La$_3$CdO [Pm-3m, No. 221] by r2SCAN meta-GGA => density ρ 6.902 g/cm³, average nearest-neighbor distance 2.751 Å, length of lattice vector a 5.081 Å, mean Cd-site bond distance (CN = 12) 3.593 Å
W$_2$MoPt [R-3m, No. 166] by r2SCAN meta-GGA => density ρ 17.32 g/cm³, average nearest-neighbor distance 2.764 Å, length of lattice vector a 2.764 Å, c-axis length 28.63 Å, mean Pt-site bond distance (CN = 12) 2.787 Å
As$_2$SeO$_6$ [Ccce, No. 68] by DFT (PBEsol) => density ρ 5.226 g/cm³, average nearest-neighbor distance 1.811 Å, length of lattice vector a 5.235 Å, b-axis lattice constant 14.43 Å, c-axis length 5.466 Å, mean As-site bond distance (CN = 8) 2.323 Å
ZnAt$_2$ [P6$_3$mc, No. 186] by r²SCAN+rVV10 => density ρ 7.714 g/cm³, average nearest-neighbor distance 2.937 Å, length of lattice vector a 4.164 Å, c-axis length 13.92 Å, mean Zn-site bond distance (CN = 6) 2.937 Å